First-principles data

DFT-r2SCAN predicts that Mn4Si3 [I222] has an E_f of -0.28 eV/atom.
r²SCAN+U+rVV10 gives FeO(OH) [Cm] a bulk modulus B0 of 78 GPa. In experiments on FeO(OH) (goethite, Pnma), the bulk modulus is 126 GPa (298 K, second-order Birch-Murnaghan fit, K' fixed at 4, 0-32 GPa, high-pressure X-ray diffraction).